{"compound": "Mg5Pt2", "space_group": "Ibam", "method": "r²SCAN", "plasma frequency [eV]": 5.90, "rms Fermi velocity [×10⁵ m/s]": 8.28, "resistivity times mean free path [×10⁻¹⁶ Ω m²]": 12.6, "lowest plasma frequency [eV]": 5.36, "highest plasma frequency [eV]": 6.58, "resistivity times mean free path along best axis [×10⁻¹⁶ Ω m²]": 10.7}
{"compound": "La6Ga2Al", "space_group": "Immm", "method": "r²SCAN", "plasma frequency [eV]": 1.44, "rms Fermi velocity [×10⁵ m/s]": 1.76, "resistivity times mean free path [×10⁻¹⁶ Ω m²]": 45.6, "lowest plasma frequency [eV]": 1.34, "highest plasma frequency [eV]": 1.58, "resistivity times mean free path along best axis [×10⁻¹⁶ Ω m²]": 39.5}
{"compound": "Nb4Ru5Zn", "space_group": "P4/mmm", "method": "r²SCAN", "plasma frequency [eV]": 3.77, "rms Fermi velocity [×10⁵ m/s]": 3.23, "resistivity times mean free path [×10⁻¹⁶ Ω m²]": 12.9, "lowest plasma frequency [eV]": 1.64, "highest plasma frequency [eV]": 4.47, "resistivity times mean free path along best axis [×10⁻¹⁶ Ω m²]": 9.25}
{"compound": "Zn5Ga12Al2", "space_group": "C2/m", "method": "r²SCAN", "plasma frequency [eV]": 4.59, "rms Fermi velocity [×10⁵ m/s]": 7.14, "resistivity times mean free path [×10⁻¹⁶ Ω m²]": 17.9, "lowest plasma frequency [eV]": 4.48, "highest plasma frequency [eV]": 4.67, "resistivity times mean free path along best axis [×10⁻¹⁶ Ω m²]": 17.4}